Calculated properties

rutile tin dioxide, point defect Se$_{\mathrm{O}}$, charge state 0, optimized geometry with off-center Se; PBEsol; shortest Se–Sn distance among the neighbors of Se and of its initial site 2.40 Å; stretching constant k(Se–Sn) for the nearest Sn among atoms neighboring Se or its starting site 13.9 eV/Å²; distance r(Se–Sn) for the 2nd to 3rd nearest of the Sn atoms adjacent to Se or to its site before relaxation 2.45 Å; Se–Sn stretching force constant for the 2nd to 3rd nearest Sn atoms among the neighbors of Se and of its initial site 11.7 eV/Å²; shortest Se–O distance among the neighbors of Se and of its initial site 2.93 Å; stretching constant k(Se–O) for the nearest O among atoms neighboring Se or its starting site 2.8 eV/Å²